When Na3PAs2Br2 in Fmm2 is calculated with r²SCAN+rVV10, the electron band mass is 1.26 mₑ. We ran revTPSS on rock-salt RbBr (at 4 GPa) and found that its electron band mass is 0.36 mₑ. We ran mBJ on Pb2TiSnO6 in P4/mmm (remark: doubtful) and found that its electron band mass is 0.97 mₑ. When InGa2Al2Sb5 in #160 is calculated with r2SCAN (remark: doubtful: the gap is so narrow that the bands may be inverted), the electron band mass is 0.04 mₑ. When ordered Sn0.5Si0.5O2 in #4 (+1.5% uniaxial strain along [001]) is calculated with PBE, the electron band mass is 0.62 mₑ. We ran PBE on CaSc2ZrO6 in #14 and found that its electron band mass is 1.41 mₑ. We ran r2SCAN on ordered WS0.25Se1.75 in #156 (+2.4% biaxial strain in the (0001) plane) and found that its electron band mass is 0.45 mₑ. When thortveitite-type Ca2As2O7 is calculated with PBEsol, the electron band mass is 0.52 mₑ. When ordered Ga0.75Al0.25P in #156 (+2% uniaxial strain along [0001], other dimensions held) is calculated with PBEsol, the electron band mass is 0.29 mₑ. When rock-salt AgCl (+1.6% biaxial strain in the (111) plane) is calculated with GFN1-xTB (tight binding), the electron band mass is 0.74 mₑ. In the lab, unstrained AgCl (Fm-3m) shows an electron mass of 0.43 m_e (polaron mass, cyclotron resonance). When BaPbHf2O6 in #123 is calculated with LDA, the electron band mass is 0.85 mₑ. We ran PBE+D4 on ZnSe in #160 and found that its electron band mass is 0.10 mₑ. In the lab, ZnSe (F-43m) shows an electron mass of 0.141 m_e (cyclotron mass at 117 meV photon energy, cyclotron resonance).